[DFT (r2SCAN)] ordered CrFe2Al0.5Ga0.5 in P-4m2: density of states within about 0.4 eV of the Fermi level = 0.862 states/eV per atom, spin polarisation near the Fermi level = 22.97 %, largest spin moment on one atom = 2.772 μB, energy of mixing from CrFe2Al and CrFe2Ga in the F-43m structure = -1.171 meV/atom
[hybrid DFT (HSE06)] NbW4S8Se2 in Cm: calculated band gap = 0.0 eV
[HISS] CaPdAuAg in I-4m2, (100)-oriented surface, 4.2 Å film: calculated band gap = 0.0 eV
[DFT (r2SCAN)] ordered GaP0.375As0.5Sb0.125 in Pm: calculated widest gap near the Fermi level = 0.717 eV, calculated gap between filled and empty levels = 0.717 eV
[r²SCAN+D3(BJ)-ATM] W2C in P-31m, Mg substituting for W, 1 in 18: substitution energy = -0.1 eV
[hybrid DFT (HSE06)] WRu3 in I4/mmm (remark: doubtful: it includes the strain energy of another functional's geometry): energy of formation = 0.0 eV/atom
[sX-LDA] Sr4SbBr5 in C2/m: calculated smallest direct gap = 1.736 eV
[r²SCAN+rVV10] Ti3B2 in P4/mbm, neutral Ti vacancy (12-fold site), 30-atom cell: density of states within about 0.4 eV of the Fermi level = 0.812 states/eV per atom